hexagonal Zr<sub>2</sub>S (P6<sub>3</sub>/mmc), P = 7.5 GPa by r2SCAN → density of electronic states g(E) within roughly 0.2 eV on either side of the Fermi level 0.376 states/eV per atom
rhombohedral Y<sub>6</sub>WO<sub>12</sub> (R-3) by PBEsol (remark: doubtful) → m<sub>h</sub>* (harmonic average over directions) 2.103 m_e
monoclinic RbCrI<sub>3</sub> (C2/m) by MS-B86bl → maximum site-projected spin moment 3.816 Bohr magnetons
tetragonal In<sub>5</sub>N<sub>4</sub>P (I-4m2) by MS2 → density of electronic states g(E) within roughly 0.2 eV on either side of the Fermi level 0.104 states/eV per atom